Simulation summary

crystal	case	theory	remark	result
rhodium in place of an ruthenium atom in amorphous Ru70Ta30	mean over sites	DFT-r2SCAN	this method missed its lab check; a learned potential made the glass; sites were chosen for an easy hop of the host's atom	activation energy of the vacancy hop relative to Ru's own (barrier difference less binding) -0.16 eV
β-Si3N4(0001) with 6.0 OH and 6.0 NH per nm²	reaction O-H* + SiMe3(NMe2) → O-SiMe3* + HNMe2 (SiMe3(NMe2) = (dimethylamino)trimethylsilane), 1.50 nm² cell, gas at 10 Pa	transition-state theory on rev-vdW-DF2//r2SCAN+rVV10	this method missed its lab check on sticking probabilities; a higher saddle may lie on the way; the saddle covers only part of the step; the slab has a lower form	log10 of the net rate per site in s⁻¹, ignoring competing reactions (150 °C) -2.0; log10 of the net rate per site in s⁻¹, ignoring competing reactions (250 °C) -2.2; log10 of the net rate per site in s⁻¹, ignoring competing reactions (350 °C) -2.3; log10 of the net rate per site in s⁻¹, ignoring competing reactions (450 °C) -2.3
gas-phase dissociative ionization e⁻ + NiH(acac) → NiH⁺ + acac + 2 e⁻	acac: acetylacetonato	PBE0-D3(BJ)//ωB97X-D3(BJ)	not checked against measurements	thermochemical threshold energy at 0 K 12.05 eV
SiH4 on Ni-terminated δ-Ni2Si(100), indexed with b < a < c	-	detailed balance with unit sticking on rev-vdW-DF2	this method missed its lab check on binding energies	log10 of the desorption rate constant in s⁻¹ (200 °C) -2.0; log10 of the desorption rate constant in s⁻¹ (300 °C) 1.0; log10 of the desorption rate constant in s⁻¹ (400 °C) 3.2